Compound; Symmetry; Case; Functional; Remark; Result
α-cristobalite SiO2(101) with 4.9 single silanols per nm²; -; "etch step (*O)3TiF + HF(g) + H2O(g) → (*O)2TiF2···*OH + H2O(g) (HF adding across the Ti-O back bond, with H2O as the proton's relay; Ti in place of the reacting Si atom), 1.63 nm² cell"; HSE06-D3(BJ)//r2SCAN+rVV10; not checked against measurements; "energy of reaction for infinitely separated reactants and products -0.54 eV; energy of reaction for the most favourable site examined, with reactants and products at infinite separation -0.81 eV; reaction energy ΔE_r (free reactants to adsorbed products, desorption excluded) -1.32 eV"
ordered Hf0.5Zr0.5O2; Pc, no. 7; (C_O–V_O) defect complex, polar orthorhombic phase, Hf and Zr in alternate (001) planes, charge -1, spin 1/2, on the O site with 1 Hf and 2 Zr at a mean 2.11 Å and the O site with 2 Hf and 2 Zr at a mean 2.19 Å, about C1 symmetry, nucleus: O with 2 Zr at 2.13 to 2.18 Å and 2 Hf at 2.13 to 2.28 Å, 2.18 Å from the atom with the most spin; r2SCAN on HSE06 geometries; this charge is never the stable one; "¹⁷O C_Q -1.21 MHz; net spin within the atom's Voronoi cell 0.017 electrons"
a-In–Ga–Zn–O with cation ratio In:Ga:Zn = 5:1:6; -; "O atom (of a hydroxyl; neighbours Ga at 2.05 Å (which has 5 O), Zn at 2.12 Å (5 O), In at 2.22 Å (5 O); H at 0.984 Å; 0.98 Å from the defect) at interstitial H (charge +1; as a hydroxyl; nearest metals Zn at 2.6 Å, Ga at 2.7 Å, Zn at 2.8 Å, Zn at 2.8 Å and In at 2.9 Å), 1 eV broadening, energy scale calibrated to ZnO's measured peak"; r2SCAN with half a core hole; "not checked against measurements; a learned potential made the glass"; "maximum cross-section σ_max of the 1st of 3 O K-edge absorption peaks 0.93 Mb; σ_peak (O K-edge, 2nd of 3 peaks) 1.28 Mb; O K-edge XANES peak cross-section (peak 3 of 3) 0.67 Mb"
zinc oxide (ZnO); -; Cu_i defect, charge +1, no free-carrier scattering, averaged over directions; HSE06 (partly with r2SCAN force constants) + T-matrix and Boltzmann transport; "the same calculation in r2SCAN missed its lab check on dopants that give free carriers; the defect's scattering is probably a little low"; "critical defect concentration for a 10% drop in κ_L at room temperature 1.1e+19 cm^-3; critical defect concentration for a 50% drop in κ_L at room temperature 1.9e+20 cm^-3"
gas-phase reaction TaCl2(NH2)3 → TaCl2(NH2)2 + NH2; -; -; a collision-limit estimate on PBE0-D3(BJ); not checked against measurements; "log10 of an upper bound on the high-pressure rate constant in s⁻¹ at 200 °C -18.6; log10 of an upper bound on the high-pressure rate constant in s⁻¹ at 300 °C -12.1; log10 of an upper bound on the high-pressure rate constant in s⁻¹ at 400 °C -7.5"
amorphous InGaZnO4 of low density (5.24 g/cm³); -; "O atom (bonded to 2 In and 1 Zn; to 3 In and 1 Zn without the defect; 2.98 Å from the defect) at interstitial H (charge -1; as a hydroxyl; nearest metals Zn at 2.5 Å, Ga at 2.5 Å, In at 2.6 Å, In at 2.7 Å and Zn at 3.0 Å)"; r²SCAN; "such values missed their lab check; a learned potential made the glass; metals trap two of the electrons, and in HSE06 such forms are almost never as stable as charge +1; includes a lasting rearrangement of the glass"; "C_Q (e²qQ/h) of ¹⁷O 3.62 MHz; η_Q 0.32"
second transition state in the aqueous cleavage of the Si-O bond of Si(OH)3-OGe(OH)3 (a cluster model of SiGe's oxide) by HF; -; "3 further explicit waters, etchant at 1 mol/L, associative path; at this point: H transfer"; B3LYP-D4/C-PCM; -; "Si–O_LG distance (LG: leaving group) 1.810 Å; imaginary frequency (absolute value) 399 cm⁻¹"
aqueous conversion of [Al(C2H5NO2)(OH)(H2O)4]²⁺ (octahedral, singlet, ligand bound by 1 carboxyl O, protonated at amine N) to [Al(C2H4NO2)(H2O)4]²⁺ (octahedral, singlet, ligand bound by 1 amine N and 1 carboxyl O); -; "balanced by liquid water; ligand, in any protonation state: glycinate"; ωB97M-V/SMD//B3LYP-D4 with no outer waters; not checked against measurements; standard Gibbs energy change (ΔG°, 25 °C) -2.6 kJ mol⁻¹
ruthenium (Ru); P6_3/mmc, no. 194; O–vacancy complex, O next to 3 Ru, including the vacancy's formation, O taken from O2 gas; PBEsol on rescaled r2SCAN geometries; not checked against measurements; "energy of solution ΔE_sol (ZPE not included) 1.54 eV; solution energy with zero-point vibrational energy (ZPVE) evaluated at the r2SCAN level 1.57 eV"
3C-silicon carbide; -; Ti_i defect, in the lowest form on its migration path; r²SCAN; not checked against measurements; "V_rel (q = +4, E_F = VBM) 17.3 Å³; relaxation volume ΔV_rel of the +4 charge state, Fermi energy at the conduction band edge 15.5 Å³"
breaking of the silicon-silicon bond in Si(SiH3)(OH)F-SiH3 (a molecular model of silicon) by the F⁻ ion in water; -; 3 further explicit waters, etchant at 1 mol/L, an alternative to the lowest path found, associative path; ωB97M-V/C-PCM//B3LYP-D4; this method missed its lab check; overall free-energy barrier ΔG‡ (25 °C, largest climb from the reactants or any earlier minimum) 40.5 kJ mol⁻¹
splitting of the silicon model compound Si(SiH3)(OH)2-SiH3 at the Si-Si bond by NH3 in water; -; 3 further explicit waters, etchant at 1 mol/L, an alternative to the lowest path found, associative path; r2SCAN-D4/SMD//B3LYP-D4; this method missed its lab check; overall free-energy barrier ΔG‡ (25 °C, largest climb from the reactants or any earlier minimum) 92.1 kJ mol⁻¹
Mo3Se4; R-3; r2SCAN structure; LAK + Boltzmann transport with a constant mean free path; the same calculation in r2SCAN missed its lab check; "low-field ordinary Hall constant at 295 K for a field applied along the a direction (positive if hole-like) 11.3 ×10⁻¹⁰ m³/C; 295 K low-field ordinary Hall coefficient (B along c, electrons negative, holes positive) 29.5 ×10⁻¹⁰ m³/C; orientationally averaged weak-field ordinary Hall coefficient at 295 K 17.4 ×10⁻¹⁰ m³/C"
monoclinic HfO2(010) between TiN(001) electrodes; -; "O atom (bonded to 2 Hf at 1.99 to 2.01 Å and 1 Ti at 2.36 Å; 2.0 Å from the defect's centre; 2.3 Å into the monoclinic HfO2(010) from the electrode's outer plane) at an O vacancy (4.2 Å into the monoclinic HfO2(010) from the electrode's outer plane) in a stack"; r²SCAN; "one small model of the interface; the stack has a lower, rebuilt form; atoms move off their sites"; "topological (Bader) charge of O in the ground state -1.32 e; number of extra electrons on the core-ionised atom in bands within approximately 1 eV of the Fermi level 0.00"
the aqueous reaction HF + Ti(OH)2(OOH)(NHTi(OH)3) → TiF(OH)2(OOH) + Ti(OH)3(NH2); -; undissociated molecules at 1 mol/L in pure water, no explicit solvent; DLPNO-CCSD(T)/CBS//B3LYP-D4 plus ωB97M-V/SMD solvation; "checked against only a few measurements; the continuum hydrates HF too weakly"; reaction free energy at 25 °C -100.4 kJ mol⁻¹
unsupported (111) nanosheet comprising 5 cationic layers of orthorhombic Pca21-ZrO2; -; polar axis c, 1×2 cell, with 3 × (OH⁻ added on the positive face and H⁺ added on the negative face) per 92 Å² cell; r2SCAN+rVV10; not checked against measurements; "cation interlayer relaxation Δd_1,2 vs. bulk (counted from the P+ surface) -1.0 %; cation interlayer relaxation Δd_2,3 vs. bulk (counted from the P+ surface) -1.2 %; cation interlayer relaxation Δd_3,4 vs. bulk (counted from the P+ surface) -0.4 %; cation interlayer relaxation Δd_4,5 vs. bulk (counted from the P+ surface) -0.4 %"
2H-tungsten diselenide; -; Bi_W defect; HSE; "a charge may not be stable; this method missed its lab check"; minimum stable charge state -2 e
a-In–Ga–Zn–O with cation ratio In:Ga:Zn = 1:3:2; -; "Zn atom (bonded to 4 O; 3.87 Å from the defect) at interstitial H (charge -1; as a hydroxyl; nearest metals Ga at 2.4 Å, Ga at 2.4 Å, In at 2.6 Å, In at 2.6 Å and Ga at 3.0 Å)"; LAK on r2SCAN geometries; "such values missed their lab check; a learned potential made the glass; it may ionize in a larger cell; metals trap two of the electrons, and in HSE06 such forms are almost never as stable as charge +1"; ⁶⁷Zn quadrupole coupling constant (C_Q) -23.2 MHz
wurtzite AlN with Ca on 16.7% of the cation sites and Hf on 16.7% of the cation sites; -; (0001) film at +2% biaxial strain, one quasi-random Al32Ca8Hf8N48 cell; r2SCAN+rVV10; -; "density ρ 4.610 g cm⁻³; effective frequency of polar phonons polarized perpendicular to c 543 cm⁻¹; effective IR-active phonon frequency for E ∥ c 458 cm⁻¹"
substitutional N on the O site in amorphous In-Zn-O (In:Zn = 1:5); -; at an O site originally bonded to Zn at 1.90 Å, Zn at 1.91 Å, Zn at 1.92 Å, In at 2.30 Å; r²SCAN; "a learned potential made the glass; not checked against measurements, and a related check on crystals missed; one site in one model; may include the glass's own relaxation"; transition level ε(+/-) measured from the VBM 0.23 eV
tetragonal (P42/nmc) HfO2 with Al on 12.5% of the cation sites and compensating vacancies on 3.12% of the O sites; -; clamped to the polar phase's (001) plane at -2% biaxial strain, in its own lowest orientation, one quasi-random Hf28Al4O62 cell; r²SCAN; "not checked against measurements; the tetragonal cell is distorted, and is tetragonal only on average"; theoretical energy gap (counting any defect levels) 4.72 eV
substitutional F on the O site in amorphous Ga-Zn-O (Ga:Zn = 2:1); -; at an O site originally bonded to Ga at 1.85 Å, Ga at 1.90 Å, Ga at 1.90 Å; r²SCAN; "a learned potential made the glass; not checked against measurements; one site in one model"; transition level ε(+/-) measured down from the CBM -0.31 eV
8-formula-unit anatase TiO2 cell containing 1 Pb_Ti and 2 F_O; -; lowest arrangement found, stress-free, space group P-42m; r2SCAN+rVV10; not checked against measurements; "shortest lattice parameter 3.788 Å; intermediate unit-cell length 3.788 Å; longest lattice parameter 10.560 Å; volume per f.u. 37.88 Å³; largest displacement magnitude u_max from ideal positions 0.90 Å"
hexafluorobutadiene adsorbed on bare rutile SnO2(110); -; coverage 0.78 per nm², intact; RPBE-D3//r2SCAN+rVV10; "not checked against measurements; electrons probably enter the slab's conduction band, so it's sensitive to the cell and method; a lower structure may have been missed; depends on the slab's thickness"; binding energy to the surface (negative if bound) -2.32 eV